rVV10 predicts that monoclinic Ga4BrCl3 in Cm has a formation energy of -0.86 eV per atom.